Simulation summary

r²SCAN-D4//ωB97X-D3(BJ) run on gas-phase dissociation MgMe → Mg + CH3 (remark: not checked against measurements) finished: BDE at 0 K = 1.15 eV
r²SCAN run on a-In-Ga-O (cation ratio In:Ga = 3:1), O atom (bonded to 4 In; 3.31 Å from the defect) at interstitial H (charge -1; as a hydroxyl; nearest metals In at 2.6 Å, In at 2.6 Å, In at 3.2 Å, Ga at 3.2 Å and In at 3.3 Å) (remark: such values missed their lab check; a learned potential made the glass; it may ionize in a larger cell; metals trap two of the electrons, and in HSE06 such forms are almost never as stable as charge +1) finished: ¹⁷O quadrupolar coupling constant C_Q = 2.46 MHz, asymmetry parameter of the nuclear quadrupole interaction = 0.33
ωB97M-V//r²SCAN+rVV10 run on amorphous SiO2 surface bearing 4.1 OH groups per nm², MoO2Cl2 adsorbed on a full inhibitor layer of hexamethyldisilazane (bound by SiMe3(NHSiMe3) + H* → SiC3H9* + SiC3H11N; 2.8 per nm²), less one molecule per cell,, A = 1.45 nm² per cell (remark: not checked against measurements; one patch of a glass that a learned potential made; the slab has a lower form) finished: non-dissociative adsorption energy (negative if bound) = -0.55 eV
CCSD(T)//ωB97X-D3(BJ) run on the gas-phase dissociative electron attachment e⁻ + AlH(NH3) → AlH⁻ + NH3 (remark: not checked against measurements) finished: reaction threshold energy from thermochemistry at 0 K = 0.31 eV
r²SCAN run on zinc blende GaN with B on 4.17% of the cation sites, stress-free, one quasi-random Ga46B2N48 cell (remark: not checked against measurements) finished: cell length a = 4.462 angstrom
r²SCAN run on interstitial H near the interface of GeO2 on Ge(001), 1.7 Å into the amorphous GeO2 from interface 1, bonded to 1 O at charge +1, bonded to 1 H at charge -1 (remark: one site in one model; shallow levels aren't counted; its rebonding leaves an atom further out short of a bond; the defect moves or rebonds away from this site; its depth differs with its charge) finished: q(E_F = E_VBM), Ge = 1 e, equilibrium charge state at E_F = E_C in Ge = -1 e
PBE0-D3(BJ) run on gaseous [Mo(OMe)4]2 (remark: a ground state's spin is unsure) finished: dipole moment of the molecule, μ = 0.02 D, HOMO level = -4.99 eV, computed energy difference between the LUMO and the HOMO = 3.79 eV, zero-point correction = 882.5 kJ mol⁻¹, standard entropy S° at 298 K = 792 J/(mol K), harmonic vibrational frequency of the most intense IR band = 1089 1/cm
r²SCAN+rVV10 run on Au(111) bearing 7.7 terrace F per nm², etch step *AuF2 + *F → AuF3(g) (the Au is an adatom, and takes F from the terrace), surface area of 1.16 nm² per cell (remark: not checked against measurements) finished: ΔE to the separated products = 2.35 eV, ΔE_rxn (to adsorbed products) = 0.35 eV, ΔE_des of the gaseous product = 2.00 eV, reaction energy to the adsorbed product in its most stable configuration found = 0.15 eV, product desorption energy from the most stable adsorption geometry found = 2.19 eV